Simulation summary

BaSb2 (Pa-3); r2SCAN meta-GGA (remark: doubtful: it includes the strain energy of another functional's geometry); formation energy from the elements -0.35 eV/atom
AsClGa$_{2}$ (Pmn2$_{1}$, orthorhombic); PET-MAD-S 1.6 (machine-learned potential); formation energy from the elements -0.41 eV/atom
ordered InTe$_{0.5}$S$_{0.5}$ (Fmmm, orthorhombic); PW91 (remark: doubtful: it includes the strain energy of another functional's geometry); formation energy from the elements -0.37 eV/atom
CHf$_{4}$NSn$_{2}$ (P$\bar{3}$m1, trigonal); SCAN (remark: doubtful: it includes the strain energy of another functional's geometry); formation energy from the elements -1.00 eV/atom
MoN$_{2}$Ta (P$\bar{3}$m1, trigonal); r2SCAN meta-GGA (remark: doubtful: it includes the strain energy of another functional's geometry); formation energy from the elements -0.79 eV/atom
Ni5S8 (C2/m); DFT-LDA (remark: doubtful: it includes the strain energy of another functional's geometry); formation energy from the elements -0.45 eV/atom
HfZrS4 (P1); DFT-LDA (remark: doubtful: it includes the strain energy of another functional's geometry); formation energy from the elements -1.69 eV/atom
O$_{2}$Sc$_{2}$Te (I4/mmm, tetragonal); GGA-PBEsol; formation energy from the elements -2.84 eV/atom
AuGaSSe (I2$_{1}$2$_{1}$2$_{1}$, orthorhombic); GGA-PBE; formation energy from the elements -0.35 eV/atom
HfZrTiN3 (P3m1); DFT-LDA (remark: doubtful: it includes the strain energy of another functional's geometry); formation energy from the elements -2.16 eV/atom
HfZrN2 (P-6m2); GGA-PBEsol (remark: doubtful: it includes the strain energy of another functional's geometry); formation energy from the elements -1.92 eV/atom
Hg2PCl (P3m1); DFT-LDA; formation energy from the elements -0.20 eV/atom
Ag$_{5}$Bi$_{2}$Cu (Pmm2, orthorhombic); GGA-PBE; formation energy from the elements 0.08 eV/atom
BCo$_{3}$FePr (P6/mmm, hexagonal); GGA-PBE; formation energy from the elements -0.22 eV/atom
Ga3PAs2 (P3m1), P3m1 order with 17% unlike pairs; DFT-LDA; formation energy from the elements -0.32 eV/atom
CoMnNi (P3m1, trigonal); GGA-PBE (remark: doubtful: it includes the strain energy of another functional's geometry); formation energy from the elements 0.10 eV/atom
HfSe$_{4}$Sn (Cmmm, orthorhombic); GGA-PBEsol; formation energy from the elements -0.66 eV/atom
HgS$_{2}$SeZn$_{2}$ (Cm, monoclinic); DFT-LDA; formation energy from the elements -0.62 eV/atom
CdO$_{2}$Sn (P4mm, tetragonal); DFT-LDA; formation energy from the elements -1.20 eV/atom
LiNaNb$_{2}$O$_{6}$ (R3, rhombohedral); GGA-PBE; formation energy from the elements -2.57 eV/atom
Pt$_{2}$SiV (P2$_{1}$/m, monoclinic); PET-OMat-S (machine-learned potential); formation energy from the elements -0.44 eV/atom
ordered Hf$_{0.25}$Ti$_{0.75}$Si (P2$_{1}$/m, monoclinic), P21/m order with 40% unlike pairs; PET-MAD-S 1.6 (machine-learned potential); formation energy from the elements -0.80 eV/atom
KO$_{6}$ScTi$_{2}$ (P4/mmm, tetragonal); MACE-MPA-0+D3(BJ) (machine-learned potential); formation energy from the elements -3.01 eV/atom
Ag$_{8}$Cu$_{15}$Eu$_{6}$ (Fm$\bar{3}$m, cubic); PBE+U; formation energy from the elements -0.07 eV/atom